First-principles data

With DD-PBE0 on HSE06 geometries, we obtain for the point defect Bi_La in hexagonal lanthana in P-3m1, no. 164 (charge +1, spin 1/2, about C3v symmetry, nucleus: La with 7 O at 2.35 to 2.71 Å, 2.48 Å from the atom with the most spin, mean of 6 alike) (remark: this charge is never the stable one; the isotropic part lacks core polarization) an isotropic ¹³⁹La hyperfine coupling a of -0.34 MHz and an axial ¹³⁹La hyperfine coupling b (A∥ = a + 2b) of 1.35 MHz.